Formula & Space group & Theory & Result \\
\hline
CdSb2O5 & Pbca & HSE06 & theoretical least direct gap 2.32 eV \\
HfZrC(101) surface & C2/m, no. 12 & r²SCAN & work function 3.62 eV \\